{"formula": "Ca3 Ni7 Pt2", "sg": "R-3m, No. 166", "xc": "r2SCAN meta-GGA", "net magnetic moment μ [μB/atom]": 0.25}
{"formula": "Ge2 Nd1 Pt2", "sg": "I4/mmm, No. 139", "xc": "r2SCAN meta-GGA", "Nd 5d projected DOS at the Fermi level (states/eV per Nd atom)": 0.67, "Pt 5d projected DOS at the Fermi level (states/eV per Pt atom)": 0.45, "Ge 4s projected DOS at the Fermi level (states/eV per Ge atom)": 0.060, "Ge 4p projected DOS at the Fermi level (states/eV per Ge atom)": 0.32}
{"formula": "Ga3 Mg1 Zn2", "sg": "R-3m, No. 166", "xc": "r2SCAN meta-GGA", "Ga quadrupolar coupling constant CQ (absolute value) [MHz]": 14.2, "highest nuclear quadrupole resonance frequency of gallium [MHz]": 7.47}
{"formula": "Ag2 Mg1 O6 Se2", "sg": "C2/m, No. 12", "xc": "r2SCAN meta-GGA", "remark": "elastically unstable", "density [g/cm3]": 5.73}
{"formula": "CrRuO4", "sg": "Cmmm", "xc": "r2SCAN+U", "L*": 56, "CIELAB a*": 2, "b* value": 5, "CIELAB chroma C*": 5}
{"formula": "Br5 La2", "sg": "P21/m, No. 11", "xc": "r2SCAN+rVV10", "effective mass of holes in the b direction [m_0]": 7.4, "[10−1] hole mass [m_0]": 10}
{"formula": "Co1 Cr1 Ga1 O4", "sg": "P4122, No. 91", "xc": "r2SCAN+U", "energy above hull (E_hull) [meV/atom]": 2, "density [g/cm3]": 5.56}
{"formula": "C6H18Cl4P2Re", "sg": "P21/c, No. 14", "xc": "r2SCAN+rVV10 shifted to the HSE06 gap", "direct absorption onset at α = 1 μm⁻¹ [eV]": 3.11, "calculated absorption edge offset above Eg [eV]": 0.53, "direct absorption onset at α = 10 μm⁻¹ [eV]": 3.16, "absorption coefficient at 589 nm from direct transitions [per μm]": 0.00, "ideal solar cell efficiency for a 0.5 μm thick absorber with direct absorption only [%]": 1.8}